DFT results

With DFT (PBE), we obtain for osbornite (TiN) ([001] axis strained by +2%, remaining dimensions unchanged) a density of states at the Fermi level of 0.423 states/eV per atom and a mean Fermi velocity of 7.112 10⁵ m/s.

Calculations on SnGe8Si [No. 8] ((001) biaxial strain, ε = +3%) with SevenNet-0 (machine-learned potential) yield an energy relative to the unstrained cell of 7.458 meV/atom and a mean in-plane stress, positive in tension of 1.666 GPa.

With RPBE, we obtain for HfFe2BaO6 [No. 155] (remark: doubtful: it includes the strain energy of another functional's geometry) an energy of formation of -1.7 eV/atom.

With GLLB-SC, we obtain for CdI2-type HfS2 ([1-100] axis strained by +2%, remaining dimensions unchanged) a computed band gap of 1.9 eV. In experiments on unstrained HfS2 (P-3m1), the band gap is 1.9 eV.